Simulation summary

1. copper [Fm3̄m], pair of substitutional iridium (replacing copper) and interstitial nitrogen atoms, 108-site supercell, 1.95 Å apart, sharing 4 host neighbours, N beside 5 Cu: r²SCAN shortest nitrogen-copper distance 1.91 Å